Q: What does RPBE//r2SCAN+rVV10 give for the reaction HBr(g) → HBr(surface, split or whole) on HBr-covered 4H-SiC(11$\bar{2}$0) (3.7 HBr per nm², starting from the bare surface) (1.07 nm² surface cell) (remark: r2SCAN+rVV10 missed its lab check on metals)?
A: The mean reaction energy (from zero up to this coverage) is -2.81 eV and the mean reaction energy (from 0.9 per nm² up to this coverage) is -2.84 eV.

Task: estimate the r2SCAN+rVV10 result for the reaction O-Co(iPr-amd)* + H2O + H2O → O-Co(OH)* + HiPr-amd + H2O (co-reactant's ligand exchange; following O-H* + Co(iPr-amd)2 → O-Co(iPr-amd)* + HiPr-amd; the grafted Co is bonded to one O and one OH of the surface; iPr-amd = N,N'-diisopropylacetamidinato) on α-cristobalite SiO$_{2}$(101) with 4.9 Q3 silanols (single Si-OH) per nm² (1.63 nm² surface cell) (remark: the reference surface isn't in its lowest form; the reference surface relaxed to a lower form).
Answer: length of the new Co-O bond in the product 1.76 Å

Q: What does r2SCAN with a full core hole give for an O atom (neighbours Ga at 1.87 Å (which has 4 O), Ga at 1.88 Å (4 O), In at 2.16 Å (5 O); 2.72 Å from the defect) at an O vacancy (charge +2; the missing O was bonded to 2 In and 1 Ga; nearest metals In at 2.2 Å, Ga at 2.8 Å, In at 3.0 Å, Zn at 3.2 Å and Ga at 3.3 Å) in In-Ga-Zn oxide (amorphous, 1:3:2 metal atomic ratio) (broadened by 1 eV, energy scale aligned to the experimental peak of ZnO) (remark: not checked against measurements; a learned potential made the glass)?
A: The peak cross-section of the O K-edge absorption (1st of 3 peaks) is 1.26 Mb, the peak cross-section of the O K-edge absorption (2nd of 3 peaks) is 0.82 Mb and the peak cross-section of the O K-edge absorption (3rd of 3 peaks) is 0.50 Mb.

Q: What does r2SCAN give for an In atom (bonded to 5 O; 3.89 Å from the defect) at an O vacancy (charge 0; the missing O was bonded to 1 In and 2 Ga; nearest metals Ga at 1.7 Å, Ga at 2.0 Å, In at 2.4 Å, In at 2.9 Å and Ga at 3.7 Å) in amorphous oxide of In and Ga in the atomic ratio 2:1 (remark: such values missed their lab check, which had only other elements; a learned potential made the glass; it may ionize in a larger cell)?
A: The quadrupole coupling C_Q of ¹¹⁵In is 179 MHz and the field-gradient asymmetry η is 0.78.